Task: estimate the r²SCAN result for an O atom (bonded to 2 In, 1 Ga and 1 Zn at 1.94 to 2.32 Å) in a-InGaZnO4 (non-defective cell, melt-quench realization 1) (remark: such values missed their lab check; a learned potential made the glass).
Answer: quadrupole coupling C_Q of ¹⁷O -3.26 MHz and field-gradient asymmetry η 0.20